Simulation summary

Compound & Space group & Method & Density-of-states ratio g(EF)/⟨g(E)⟩ (average taken on the emptier side) & Average electronic DOS on the emptier side of EF [per eV per atom] \\
\hline
intermetallic MoReOsAl & F-43m, cubic & r2SCAN & 0.64 & 0.57 \\
rock-salt ScSb & Fm-3m & r2SCAN & 0.40 & 0.36 \\